α-In₂Se₃-type monolayer of Ga₂Se₂Te (Se-Ga-Se-Ga-Te from the bottom), homogeneous switching at fixed cell, polar state with the fourfold cation beneath | DFT-LDA (remark: not checked against measurements; rough, as the gap is nearly or fully closed; the gap closes away from the polar form, so it's sensitive to the k-mesh) | barrier for switching out of the polar form: 94.65 meV per 5-atom cell | back-switching barrier from the reversed form: 64.54 meV per 5-atom cell